We ran transition-state theory on RPBE//r²SCAN+rVV10 on the reaction SiMe3Cl → SiMe3* + Cl* (dissociative adsorption) on bare Si(100) showing the p(2×2) buckled-dimer structure (slab model with a 1.18 nm² lateral cell) (remark: r2SCAN+rVV10 missed its lab check on barriers) and found that its common logarithm of the barrier-crossing frequency per free site, in s⁻¹, from the gas at 1 Torr and 100 °C is -7.2, its common logarithm of the barrier-crossing frequency per free site, in s⁻¹, from the gas at 1 Torr and 200 °C is -5.7, its common logarithm of the barrier-crossing frequency per free site, in s⁻¹, from the gas at 1 Torr and 300 °C is -4.6 and its common logarithm of the barrier-crossing frequency per free site, in s⁻¹, from the gas at 1 Torr and 400 °C is -3.9. When the reaction O-GaMe2* + H2O → O-GaMe(OH)* + CH4 (co-reactant's ligand exchange; following O-H* + GaMe3 → O-GaMe2* + CH4; the grafted Ga is bonded to one O and one OH of the surface) on α-cristobalite SiO2(101) surface with a single-silanol density of 4.9 nm⁻² (slab model with a 1.63 nm² lateral cell) is calculated with transition-state theory on RPBE//r²SCAN+rVV10 (remark: r2SCAN+rVV10 missed its lab check on barriers), the common logarithm of the barrier-crossing frequency per free site, in s⁻¹, from the gas at 1 Torr and 100 °C is -6.7, the common logarithm of the barrier-crossing frequency per free site, in s⁻¹, from the gas at 1 Torr and 200 °C is -5.0, the common logarithm of the barrier-crossing frequency per free site, in s⁻¹, from the gas at 1 Torr and 300 °C is -3.9, the common logarithm of the barrier-crossing frequency per free site, in s⁻¹, from the gas at 1 Torr and 400 °C is -3.2, the log10 k_ads→TS (k in s⁻¹) at 100 °C is -3.9 and the log10 k_ads→TS (k in s⁻¹) at 200 °C is -0.7. When the reaction Si2H6(g) → Si2H5* + H* (dissociative adsorption; Si2H5 goes to the Ge atom and H to the Si atom) at two bonded surface atoms (bare Si and bare Ge) on otherwise H-terminated Si(110) (slab model with a 1.25 nm² lateral cell) is calculated with transition-state theory on HSE06-D3(BJ)//r²SCAN+rVV10 (remark: r2SCAN+rVV10 missed its lab check on barriers), the common logarithm of the barrier-crossing frequency per free site, in s⁻¹, from the gas at 1 Torr and 400 °C is 2.8, the common logarithm of the barrier-crossing frequency per free site, in s⁻¹, from the gas at 1 Torr and 600 °C is 2.5, the common logarithm of the barrier-crossing frequency per free site, in s⁻¹, from the gas at 1 Torr and 800 °C is 2.4, the common logarithm of the barrier-crossing frequency per free site, in s⁻¹, from the gas at 1 Torr and 1000 °C is 2.4, the log10 k_ads→TS (k in s⁻¹) at 400 °C is 9.4 and the log10 k_ads→TS (k in s⁻¹) at 600 °C is 10.0.